Calculated properties

r²SCAN gives AlB2-type GdB₂ an average volume per atom of 12.4 Å³/atom. r²SCAN predicts that a (101)-oriented surface of lithium niobium oxide Li₄NbO₄ (I4/m) has a surface energy per unit area of 0.51 J/m^2. r²SCAN gives the chromium titanium tantalum oxide CrTiTaO₆ (P312) a net magnetization of 0.00 μ_B/atom. r²SCAN predicts that the yttrium vanadium oxide Y₂V₂O₇ (Fd-3m) (remark: only rough, in a semimetal) has a second-largest principal plasma energy ħω_p as a fraction of the largest of 1.